{"formula": "cubic ordered Ta₀.₇₅Nb₀.₂₅C", "sg": "Pm-3m, cubic", "case": "(001) biaxial strain, ε = +2.4%", "xc": "DFT-PBEsol", "N(E_F) [states/eV per atom]": 0.348}
{"formula": "rhombohedral InBP₂", "sg": "R3m, rhombohedral", "case": "at 4.5 gigapascals", "xc": "DFT-PBEsol", "N(E_F) [states/eV per atom]": 0.191, "Fermi velocity averaged over the Fermi surface [10⁵ m/s]": 4.830}
{"formula": "tetragonal SrZr₃O₆", "sg": "P4/mmm, tetragonal", "case": "using the SrTi₃O₆ cell parameters", "xc": "DFT-PBEsol", "remark": "doubtful", "N(E_F) [states/eV per atom]": 0.448}
{"formula": "RhCo", "sg": "P-6m2", "case": "+1% biaxial strain in the (11-20) plane", "xc": "DFT-PBEsol", "N(E_F) [states/eV per atom]": 1.122, "Fermi velocity averaged over the Fermi surface [10⁵ m/s]": 3.636, "degree of spin polarisation around E_F [%]": -13.36, "largest atomic spin magnetic moment [μB]": 1.937, "E_strained − E_unstrained [meV atom⁻¹]": 3.546, "average in-plane stress (σ_xx + σ_yy)/2 (tensile > 0) [GPa]": 4.744}
{"formula": "orthorhombic Nb₃CrN₄", "sg": "Imm2, orthorhombic", "case": "(010) biaxial strain, ε = -0.5%", "xc": "DFT-r2SCAN", "N(E_F) [states/eV per atom]": 0.344, "E_strained − E_unstrained [meV atom⁻¹]": 1.156, "average in-plane stress (σ_xx + σ_yy)/2 (tensile > 0) [GPa]": -3.669}
{"formula": "monoclinic CoMn₃Te₄", "sg": "C2/m, monoclinic", "xc": "DFT-PBE", "N(E_F) [states/eV per atom]": 0.511, "degree of spin polarisation around E_F [%]": 27.65, "largest atomic spin magnetic moment [μB]": 3.779}
{"formula": "HfZrSe4", "sg": "R-3m", "case": "+1% biaxial strain in the (0001) plane", "xc": "DFT-PBEsol", "N(E_F) [states/eV per atom]": 0.296, "E_strained − E_unstrained [meV atom⁻¹]": 2.997, "average in-plane stress (σ_xx + σ_yy)/2 (tensile > 0) [GPa]": 2.321}
{"formula": "Ni6PSn2", "sg": "P-62m", "xc": "DFT (LDA)", "N(E_F) [states/eV per atom]": 0.236}